clean Ge(001)-(2×1) under −3.0% biaxial strain, reaction PH3(g) → PH2* + H* (dissociative adsorption) at the two atoms of one dimer (bare Ge and bare Ge), 2.41 nm² cell by r²SCAN+rVV10 => product-state bond length of the newly formed P–Ge bond 2.34 angstrom, product-state bond length of the newly formed H–Ge bond 1.54 angstrom
gas-phase DI channel e⁻ + CrOF2 → 2e⁻ + CrF2⁺ + O by ωB97M-V//ωB97X-D3(BJ) (remark: not checked against measurements; unsure, as CCSD(T) disagrees) => thermochemical reaction threshold ΔE(0 K) 14.32 eV
aqueous cleavage of the Sn-O bond of Sn(CH3)(OH)2-OSn(OH)2CH3 (a cluster model of a tin-oxo resist) by acetic acid, 3 further explicit waters, etchant at 1 mol/L, a path on which the metal first binds the new group by PBE0-D3(BJ)/SMD//B3LYP-D4 (remark: this method missed its lab check; rough, as its top isn't a saddle; the metal has fewer neighbors than in many solids, so may react far more easily than its film; the metal may hold too few waters; ωB97M-V's barriers on metals are below measured ones; forms with a further bridge, which can be much lower, were left out) => Gibbs energy of activation at 25 °C taken as the largest increase from the reactants or any preceding minimum 21.9 kJ mol⁻¹, lg(k/s⁻¹) per bond from Eyring theory at 25 °C and c(etchant) = 1 mol/L 9.0
amorphous InGaZnO4 with a low mass density of 5.24 g cm⁻³, Zn atom (bonded to 3 O and 1 H; to 4 O without the defect; 1.82 Å from the defect) at an O vacancy holding one H (charge -1; as H on metal; the missing O was bonded to 2 In, 1 Ga and 1 Zn; nearest metals Zn at 1.8 Å, Ga at 1.9 Å, In at 2.0 Å, In at 2.6 Å and In at 3.8 Å) by HSE06 on r²SCAN geometries (remark: such values missed their lab check; a learned potential made the glass; it may ionize in a larger cell; metals trap two of the electrons, and in HSE06 such forms are almost never as stable as charge +1) => ⁶⁷Zn quadrupole coupling constant (C_Q) 29.3 MHz
non-crystalline Al2O3 carrying 7.2 OH per nm² of surface, Si atom (bonded to H and 3 N) of intact adsorbed SiH(NMe2)3, coverage 0.90 per nm² by PBEsol ΔSCF on r²SCAN+rVV10 geometries (remark: its lab check passed, but had no case like this; one small patch, and a learned potential made the glass; the surface is metastable, as it has a lower form) => EB(Si 2p3/2) (adsorbate-free surface E_vac = 0, calibrated to one experimental line) 106.91 eV
In-Ga-Zn oxide (amorphous, 1:1:2 metal atomic ratio), In atom (bonded to 6 O; 3.83 Å from the defect) at an O vacancy (charge +2; the missing O was bonded to 3 In and 1 Zn; nearest metals In at 2.1 Å, In at 2.2 Å, Zn at 2.4 Å, In at 2.8 Å and Zn at 3.5 Å) by DFT (r2SCAN) (remark: not checked against measurements; a learned potential made the glass; includes a lasting rearrangement of the glass; without the cell's charged background, about 0.2 eV higher per unit of positive charge; with the core hole its sign may differ) => initial-state In 1s binding energy relative to the average for indium in the defect-free film 0.06 eV, initial-state In 1s core-level binding energy shift relative to the same atom in the defect-free structure 0.34 eV
an adatom of O on free-standing monolayer GaSe by r²SCAN+rVV10 + spin-orbit coupling (remark: the same atoms are lower as another defect; such values missed their lab check) => (0/-) charge transition level above the VBM 2.75 eV, (0/-) charge transition level below the CBM -0.19 eV, defect level ε(0/-1) with respect to the vacuum level -3.30 eV, (-/2-) charge transition level above the VBM 2.92 eV, (-/2-) charge transition level below the CBM -0.35 eV, defect level ε(-1/-2) with respect to the vacuum level -3.14 eV
3C-SiC in F-43m, La on C's site, charge +3, La relaxed off the site, no free-carrier scattering, 1e20 defects/cm³ by HSE06 (partly with r²SCAN force constants) + T-matrix and Boltzmann transport (remark: the same calculation in r2SCAN missed its lab check on dopants that give free carriers; may not be converged in the phonon mesh; from a small supercell, whose images affect the defect strongly) => lattice thermal conductivity κL at 300 K in the mass-only approximation for defect scattering 187 W/(m K)
amorphous In-Ga-Zn oxide (In:Ga:Zn = 1:3:2), O atom (neighbours Ga at 1.84 Å (which has 4 O), Ga at 1.84 Å (3 O), Ga at 2.03 Å (5 O); 3.23 Å from the defect) at an O vacancy holding one H (charge 0; as H on metal; the missing O was bonded to 2 Ga and 1 Zn; nearest metals Ga at 1.6 Å, Ga at 1.9 Å, Zn at 2.2 Å, Ga at 3.2 Å and Ga at 3.3 Å) by LAK on r²SCAN geometries (remark: not checked against measurements; a learned potential made the glass; this form is never the stable one in HSE06) => ¹⁷O Fermi contact term -54.4 MHz, smallest-magnitude principal value of the ¹⁷O hyperfine tensor -45.2 MHz, intermediate-magnitude principal value of the ¹⁷O hyperfine tensor -45.4 MHz, oxygen-17 principal hyperfine parameter A of largest magnitude -72.6 MHz
Si(001) with an overlayer of SiO2 (model 3), O atom (bonded to 2 Si at 1.65 Å with an angle of 129°; 2.7 Å from the defect's centre; 1.0 Å into the Si from the interface) at a Si dangling bond (backed by three Si, a centre of the Pb family) with added OH (charge 0; 0.3 Å into the Si from the interface) in a stack by PBEsol ΔSCF on HSE06 geometries (remark: atoms' shifts narrowly missed their lab check; one small model of the interface; includes a wider rearrangement of the stack; atoms move off their sites; includes this model's interface dipole) => O 1s core-electron binding energy shift (ΔCEBE), zeroed at the interior average of the amorphous SiO2 film without the defect -1.13 eV, initial-state (IS) core-level shift ΔEIS of O 1s, with the mean binding energy inside the defect-free amorphous SiO2 taken as zero 0.26 eV, O 1s final-state shift, referenced to the mean peak position in the interior of the pristine amorphous SiO2 -1.39 eV
GaSb, B-for-Ga substitution (BGa), neutral by r²SCAN + T-matrix (remark: not checked against measurements) => frequency of resonant phonon scattering 2.8 THz
the reaction Ru(acac)2(CO)2* + O* → Ru(CH3C(O)CHC(CH2)O)(acac)(CO)2* + OH* on Ru(0001), acac: acetylacetonate by harmonic transition-state theory on rev-vdW-DF2 (remark: this method missed its lab check on barriers) => log10 of the forward rate coefficient in s⁻¹ per surface site at 200 °C, for unit coverages of the reactants 1.2, log10 of the forward rate coefficient in s⁻¹ per surface site at 300 °C, for unit coverages of the reactants 3.2, log10 of the forward rate coefficient in s⁻¹ per surface site at 400 °C, for unit coverages of the reactants 4.7, base-10 logarithm of the per-site reverse rate constant in s⁻¹ at 300 °C and unit coverages -5.2
H-passivated Si(001)-(2×1), reaction SiH3(g) + H* → SiH4(g) (abstraction by a radical) at a surface Ge atom next to Ge, 2.36 nm² cell by rev-vdW-DF2//r²SCAN+rVV10 (remark: not checked against measurements) => binding energy before reaction (negative if bound) -0.22 eV, energy of the separated products relative to the separated reactants -0.86 eV, E(adsorbed products) − E(separated reactants), before desorption -1.09 eV, product desorption energy 0.22 eV
wurtzite-structure AlN containing 8.33 at.% calcium and 8.33 at.% germanium relative to total cations, stress-free, one quasi-random Al40Ca4Ge4N48 cell by r²SCAN+rVV10 (remark: this method missed its lab check) => ordinary component of the high-frequency dielectric tensor, E ⊥ c 4.45, electronic dielectric constant along [0001] 4.62
short-circuited Pt(110)/Hf0.5Zr0.5O2(001)/Pt(110) capacitor with a polar Pca2_1 film, 8 cation planes thick, ordered alloy, fcc Pt strained to fit the film, abrupt single-domain model, polarization counted from cubic fluorite, polarized from bottom to top, with one O moved from the film's outermost layer into the electrode at the top interface, one per 79 Å², neutral cell, planes counted from the interface that the polarization points away from by r²SCAN+rVV10 (remark: not checked against measurements; the electrode is strained by up to 5.7%; an electrode reconstructed; the defect is spread over several sites) => local band energy relative to EF in cation plane 1, with the defect minus without -0.04 eV, local band energy relative to EF in cation plane 2, with the defect minus without -0.07 eV, local band energy relative to EF in cation plane 3, with the defect minus without -0.10 eV, local band energy relative to EF in cation plane 4, with the defect minus without -0.13 eV, local band energy relative to EF in cation plane 5, with the defect minus without -0.16 eV, local band energy relative to EF in cation plane 6, with the defect minus without -0.21 eV
gas-phase ion-pair formation e⁻ + CH2=C=O → CO⁺ + CH2⁻ + e⁻, parent molecule: ketene by ωB97M-V//ωB97X-D3(BJ) (remark: not checked against measurements) => thermochemical reaction threshold ΔE(0 K) 16.97 eV